According to LDA, KMnP$_{2}$S$_{7}$ (C2) has a density of states within about 0.4 eV of the Fermi level of 0.176 states/eV per atom and a largest spin moment on one atom of 3.910 μB.
At the PBE level, MgPbO2 (P4/nmm) (remark: doubtful: it includes the strain energy of another functional's geometry) shows an energy of formation of -1.56 eV per atom.
At the PBE+U level, Ag$_{2}$CdVF$_{8}$ (silver cadmium vanadium fluoride) (I$\bar{4}$) shows a lattice constant a of 5.667 Å and a lattice constant c of 10.36 Å.
At the PBEsol level, Cd$_{3}$Zn$_{3}$SeTe$_{5}$ (Cm) shows a mean electron mass of 0.06 electron masses.
At the PBE level, InAlPAs (Pmm2) (biaxially strained by +2.4% in the (001) plane, cell otherwise fixed) shows an energy relative to the unstrained cell of 12.20 meV/atom and a mean in-plane stress, positive in tension of 3.109 GPa.
According to MACE-MPA-0 (machine-learned potential), Ba3Bi2O6 (I4/mmm) has a shear modulus (Hill average) of 34.48 GPa, a Young's modulus (Hill average) of 88.36 GPa, an elastic constant C11 of 143.3 GPa, an elastic constant C12 of 54.03 GPa, an elastic constant C13 of 28.50 GPa and an elastic constant C33 of 109.6 GPa.
At the PBE level, MnZnOS (P3m1) (under uniaxial strain of -2.25% in the [0001] direction, other dimensions fixed) (remark: without LO-TO splitting) shows a top optical phonon of 442 cm⁻¹.
At the PBE+D3(BJ) level, Al$_{8}$PAs$_{6}$Sb (Pmm2) (remark: doubtful: it includes the strain energy of another functional's geometry) shows an energy of formation of -0.38 eV per atom.
At the PBE+D3 level, In$_{4}$SbAs$_{3}$ (P$\bar{4}$3m) (remark: doubtful: the k-mesh, or the interpolation on it, may be too coarse) shows a shear modulus (Hill average) of 19.88 GPa, a Young's modulus (Hill average) of 52.46 GPa, an elastic constant C11 of 66.11 GPa, an elastic constant C12 of 39.62 GPa, an elastic constant C44 of 26.10 GPa and a Poisson's ratio (Hill average) of 0.320.
According to GW (G0W0 from PBEsol), S (P3$_{1}$21) (biaxial ε$_{∥}$ = +0.75%, (0001) plane) has a calculated band gap of 3.10 eV. Experiment gives unstrained S (Fddd) a band gap of 2.5 eV.
According to PBEsol, Co$_{2}$PdNiGe$_{4}$ (cobalt palladium nickel germanide) (Pm) (biaxial ε$_{∥}$ = +1.5%, (001) plane) has a density of states within about 0.2 eV of the Fermi level of 0.447 states/eV per atom, an energy relative to the unstrained cell of 4.187 meV/atom and a mean in-plane stress, positive in tension of 3.309 GPa.
At the PBE level, AuAg3In3Ga (Amm2) (-1% biaxial strain in the (010) plane) shows a longest distance from Au to its first shell of neighbours of 3.238 Å and a strain normal to the (010) plane of 1.354 %.
At the PBE level, TiCo$_{6}$Ge$_{6}$ (titanium cobalt germanide) (P6/mmm) shows a density of 8.232 g/cm³, a mean distance to the nearest neighbour of 2.444 Å, a lattice constant a of 5.033 Å, a lattice constant c of 7.700 Å and a mean distance from the Ti site to its 20 nearest neighbours of 3.026 Å.
According to PBEsol, MgZnTe2 (P-4m2) has a volume of 30.5 Å³ per atom.
At the PET-OMAD-S (machine-learned potential) level, CaF2-type NiSi$_{2}$ (-1% axial strain in the [001] direction) shows a lowest optical phonon at the zone centre (negative if imaginary) of 312.1 cm⁻¹.
According to LDA, In$_{3}$Ga$_{3}$Al$_{2}$Sb$_{8}$ (indium gallium aluminum antimonide) (P3m1) (remark: doubtful: it includes the strain energy of another functional's geometry) has an energy of formation of -0.08 eV per atom.